crystal; space group; case; method; result; experimental value
Cu2GeSe4Sr; Ama2, orthorhombic; -; HSEsol; enthalpy of formation -0.85 eV atom⁻¹; -
Ba3CaCr4O32P8; C2, monoclinic; -; hybrid DFT (HSE06); mean atomic volume 13.0 Å3/atom; -
CuGa2LiTe4; I-4, tetragonal; -; hybrid DFT (HSE06); theoretical bandgap 1.81 eV; -
Zr3BiTe; P21/m; -; r2SCAN+rVV10; "shear modulus 43 GPa; Young modulus 109 GPa"; -
Pd8Al; I4/mmm; (301) surface; RPBE; "H adsorption energy (RPBE) -0.45 eV; S adsorption energy (RPBE) -1.172 eV; difference in energy of adsorption (H minus S) at the GGA-RPBE level 0.73 eV"; -
B1 barium monoxide; -; -; DFT (PBEsol); "calculated density 6.15 g cm⁻³; ΔE vs. competing phases -463 meV per atom"; density = 5.992 g/cm³ (rock salt, 298 K, X-ray density)
B2V3; P4/mbm, tetragonal; species: O2; DFT (r2SCAN); "energy released on O2 uptake 8.51 eV per molecule; O2 mass uptake (step 1) 11.0 %"; -
sodium orthotitanate; Cmcm, orthorhombic; -; DFT (r2SCAN); total magnetic moment per atom 0.00 μB per atom; -